Crystal & Functional & Remark & Nearest-neighbour Sb–N distance in charge state 0 [Å] & Sb Bader charge, charge state 0 [e] & Nearest-neighbour H–N distance in charge state 0 [Å] & H Bader charge, charge state 0 [e] & Total magnetic moment (spin only) in charge state -1 [μB] & Nearest-neighbour Sb–N distance in charge state -1 [Å] \\
\hline
Sb on B's site beside an adatom of H in free-standing monolayer h-BN & hybrid DFT (HSE06) & such sites, shapes and spins missed their lab check & 2.04 & 1.15 & 1.01 & 0.42 & 0.0 & 2.12 \\